a short-circuited WN(0001)/ZnO(0001)/WN(0001) capacitor with a wurtzite film and W-terminated electrodes (8 cation planes thick, NiAs-type WN strained to fit the film, single domain) was studied in RPBE on r2SCAN+rVV10 geometries (remark: not checked against measurements; an interface reacted; carriers spilled into the film in r2SCAN+rVV10, so barriers and fields reflect a pinned band edge, not the interface), where its Ez in the film (+z along the out-of-plane polarization) equals -7.6 MV/cm.